DFT results

bilayer of α-In2Se3 (fourfold side down) on α-In2Se3 (fourfold side up) with its upper layer shifted 5/12 of the cell's long diagonal from AcBbA AcCbA stacking, sites lettered from the bottom, anions in capitals, AcBbA BaAcB is at 1/3 by r²SCAN+rVV10 (remark: not checked against measurements) -> energy relative to AcBbA BaAcB stacking 9.24 meV per unit cell, interlayer distance between facing atomic planes 3.213 angstrom